First-principles data

Compound & Space group & Method & Result \\
\hline
Cs₂CoCrS₄ & Fddd & r2SCAN+rVV10 shifted to the HSE06 gap & calculated onset above band gap 0.04 eV; onset of direct absorption at 10 per μm 1.20 eV; direct absorption at 589 nm 4.7 per μm; efficiency of an ideal solar cell 0.5 μm thick by direct absorption 31.8 % \\
LaCe₂O₄I & P4/mmm & r2SCAN+U shifted to the HSE06 gap & calculated onset above band gap 1.04 eV; onset of direct absorption at 10 per μm 5.97 eV; direct absorption at 589 nm 0.00 per μm; efficiency of an ideal solar cell 0.5 μm thick by direct absorption 5.7 % \\
RbLiBiF₆ & P3̄1c & r2SCAN shifted to the HSE06 gap & calculated onset above band gap 0.13 eV; onset of direct absorption at 10 per μm 1.63 eV; efficiency of an ideal solar cell 0.5 μm thick by direct absorption 5.2 % \\
Rb₂CrF₈ & C2/m & r2SCAN shifted to the HSE06 gap & calculated onset above band gap 0.13 eV; efficiency of an ideal solar cell 0.5 μm thick by direct absorption 6.5 % \\
Fr₂CuF₈ & I4/mmm & r2SCAN shifted to the HSE06 gap & calculated onset above band gap 0.76 eV; onset of direct absorption at 10 per μm 3.07 eV; direct absorption at 589 nm 0.00 per μm; efficiency of an ideal solar cell 0.5 μm thick by direct absorption 3.5 % \\
Cs₈I₃Br₄ & C2/m & r2SCAN+rVV10 shifted to the HSE06 gap & calculated onset above band gap 0.20 eV; onset of direct absorption at 10 per μm 0.81 eV; direct absorption at 589 nm 3.5 per μm; efficiency of an ideal solar cell 0.5 μm thick by direct absorption 9.4 % \\
FrRbSb₃ & Fmmm & r2SCAN shifted to the HSE06 gap with spin–orbit coupling & calculated onset above band gap 0.09 eV; direct absorption at 589 nm 9.2 per μm \\
K2TiSeS2 & Cmcm & r2SCAN+rVV10 shifted to the HSE06 gap & calculated onset above band gap 0.07 eV; direct absorption at 589 nm 4.1 per μm \\